Calculated properties

| compound | space group | system | method | remark | surface energy σ [J/m^2] |
|---|---|---|---|---|---|
| (100) ordered W0.6Mo0.4 surface | C2/m, #12 | film 19.5 angstroms in thickness | LDA | doubtful: it includes the strain energy of another functional's geometry | 3.73 |
| (10-10) ordered Sc0.5Ga0.5N surface | R-3m, #166 | film 3.6 angstroms in thickness | PET-OMAD-S+D3(BJ) (machine-learned potential) | - | 2.31 |
| (100) CuLaOSe surface | P4/nmm, #129 | film 8.0 angstroms in thickness | PBE+U+D3 | doubtful: it includes the strain energy of another functional's geometry | 1.19 |
| (100) MnP-type PtSi surface | - | film 5.6 angstroms in thickness | PBE | doubtful: it includes the strain energy of another functional's geometry | 1.55 |
| (100) Cr2WNbN2 surface | P4/nmm, #129 | film 9.0 angstroms in thickness | r2SCAN | doubtful: it includes the strain energy of another functional's geometry | 3.27 |
| (100) Ni2LuB2C surface | I4/mmm, #139 | film 5.2 angstroms in thickness | SevenNet-l3i5 (machine-learned potential) | - | 1.93 |
| Li5Cl3Br2 | R-3m | (11-20) surface, 7.2 Å film | PBE | doubtful: it includes the strain energy of another functional's geometry | 0.26 |
| (100) ordered MgSn0.5Si0.5N2 surface | I-4, #82 | film 4.7 angstroms in thickness | PET-MAD-S 1.6 (machine-learned potential) | - | 1.75 |